First-principles data

FeHf2LiO6 (R3) by MACE-MPA-0 (machine-learned potential) -> compression modulus 125 GPa
HfP2Si2Ta (P4mm) by PBEsol (remark: without LO-TO splitting) -> highest-frequency Γ mode without LO–TO splitting 437 cm⁻¹
ordered Co2Hf0.5Zr0.5Ge2 (Cmmm) by PET-OMat-S (machine-learned potential) -> polycrystalline shear modulus in the Voigt-Reuss-Hill approximation 67.93 GPa, Hill Young's modulus E_H 178.6 GPa, largest normal-mode wavenumber at the simulation cell's Brillouin-zone center 344.1 cm⁻¹, ΔE_mix vs. I4/mmm Co2ZrGe2 and I4/mmm Co2HfGe2 0.286 meV/atom, Poisson's ratio (Voigt–Reuss–Hill average) 0.315, speed of sound (longitudinal, polycrystalline) 5.275 km/s
Ti4Zn (I4/mmm), -1.2% biaxial strain in the (100) plane by MACE-MPA-0 (machine-learned potential) -> average volume per atom 16 Å³/atom
CoFeSiTa (F-43m) by BEEF-vdW -> E_form -0.4 eV/atom
cotunnite hafnia (Pnma), ε_biax = +2.4% in the (001) plane, all other strains zero by PBEsol -> ε(0) 36 [lab value: unstrained HfO2 (phase not stated): static permittivity = 25 (bulk value)]
Nb2Pd3Pt3 (C222) by PET-MAD-S 1.6 (machine-learned potential) -> compression modulus 199 GPa
InK3O6Tl2 (C2/m) by PBEsol -> E_form -1.3 eV/atom
epsilon1-copper germanide (Pmmn) by PET-OMat-S (machine-learned potential) (remark: without LO-TO splitting) -> highest-frequency Γ mode without LO–TO splitting 235 cm⁻¹
wurtzite magnesium selenide, -4.5% biaxial strain parallel to (10-10) by MN12-SX -> calculated lowest direct bandgap 3.696 eV [lab value: unstrained MgSe (zincblende, F-43m): band gap = 4.0 eV]
ordered CoAl0.75Ga0.25Ge (I4mm) by PET-OMat-S (machine-learned potential) -> average volume per atom 14 Å³/atom
Ag2SiO3 (P21/c) by PBEsol -> calculated energy gap 0.5 eV
hexagonal GaTe (P63/mmc), +2.4% uniaxial strain along [1-100], other dimensions held by r²SCAN+D3(BJ) -> total energy per atom referenced to zero strain 4.222 meV/atom, longitudinal stress in uniaxial tension (+) or compression (−) 1.812 GPa
ordered Mg0.5Cd0.25Hg0.25S0.25Se0.75 (Amm2) by HSE06 -> average volume per atom 27 Å³/atom
ordered Sr0.5Ca1.5Si0.5Ge0.5O4 (C2) by rigid-ion Morse (force field) -> polycrystalline shear modulus in the Voigt-Reuss-Hill approximation 35.34 GPa, Hill Young's modulus E_H 93.30 GPa, largest normal-mode wavenumber at the simulation cell's Brillouin-zone center 909.9 cm⁻¹, ΔE_mix vs. F222 Sr4SiGeO8 and F222 Ca4SiGeO8 4.682 meV/atom, Poisson's ratio (Voigt–Reuss–Hill average) 0.320, speed of sound (longitudinal, polycrystalline) 6.087 km/s
Mo3Ta2Ti (Cmm2) by WC -> E_form 0.0 eV/atom
ordered Ba0.5Sr0.5In0.25Ga0.75Al (I4mm), [110]–[001] shear strain: +3% by rev-vdW-DF2 -> density of states N(E) averaged over approximately E_F ± 0.4 eV 0.366 states/eV per atom
ordered TaSi1.5Ge0.5C2 (I-4m2), -1.5% biaxial strain parallel to (110) by r2SCAN -> lowest zone-center optical phonon frequency (negative if imaginary) 56.91 cm⁻¹
AgSn2 (P63/mmc) by PBEsol -> calculated energy gap 0.0 eV
ordered TlHf0.5Zr0.5S2Cl (Pm) by HSE06 -> average distance between Zr and its 6 nearest neighbours 2.551 Å
MoNb3Ru2 (P4/mmm) by PBEsol -> compression modulus 246 GPa
AsBaSb (Amm2), at 4.5 gigapascals by PBEsol -> average volume per atom 28 Å³/atom
ordered CdSe0.6Te0.4 (R3m), uniaxial strain ∥ [0001]: -0.75% by r2SCAN (remark: without LO-TO splitting) -> highest-frequency Γ mode without LO–TO splitting 195 cm⁻¹
LaAgGa2Al (Imm2) by SevenNet-l3i5 (machine-learned potential) -> polycrystalline shear modulus in the Voigt-Reuss-Hill approximation 17.70 GPa, Hill Young's modulus E_H 49.13 GPa, Poisson's ratio (Voigt–Reuss–Hill average) 0.388, speed of sound (longitudinal, polycrystalline) 3.871 km/s, speed of sound (shear waves, polycrystal) 1.657 km/s, Debye temperature Θ_D from the average sound velocity 201.2 K
HfPtS6Zr (P3m1), +0.75% biaxial strain parallel to (0001) by M08-SO -> calculated lowest direct bandgap 4.255 eV
ClOSr (C2/m), in the CaOCl lattice by HSE06+D3 -> calculated energy gap 5.2 eV
NaCdIrH6 (F-43m), at 5 GPa by LDA -> calculated energy gap 2.9 eV
CF2N2Sr2 (P-3m1) by r²SCAN+D3(BJ) -> E_form -2.4 eV/atom
Ni3InSn2 (P6/mmm) by HISS (remark: doubtful) -> density of states N(E) averaged over approximately E_F ± 0.2 eV 0.200 states/eV per atom
Ba3SrBe2As4 (Cm) by r2SCAN -> density of states N(E) averaged over approximately E_F ± 0.4 eV 0.086 states/eV per atom, largest normal-mode wavenumber at the simulation cell's Brillouin-zone center 517.3 cm⁻¹, ΔE_mix vs. Cmc21 Sr2BeAs2 and Cmc21 Ba2BeAs2 8.659 meV/atom
ordered Sc0.5Al0.5N (R-3m), uniaxial strain ∥ [11-20]: -1.6% by PET-OMAD-S (machine-learned potential) -> total energy per atom referenced to zero strain 3.139 meV/atom, longitudinal stress in uniaxial tension (+) or compression (−) -6.637 GPa
BeCd2O3 (Imm2), -2.4% biaxial strain parallel to (001) by MACE-MPA-0+D3(BJ) (machine-learned potential) -> average volume per atom 12 Å³/atom